trigonal TiGeCSi (P3m1)
functional: PBEsol
calculated bandgap energy: 0.0 eV

ZrMo2O8 (P-3m1)
functional: GW (G₀W₀@PBE)
calculated bandgap energy: 4.9 eV